Task: estimate the r²SCAN result for TlSCl7 (space group P3).
Answer: crystallographic density Dx 2.52 g/cm3, energy above the convex hull of competing phases 38 meV atom⁻¹ and crystal binding energy relative to isolated atoms 2.07 eV atom⁻¹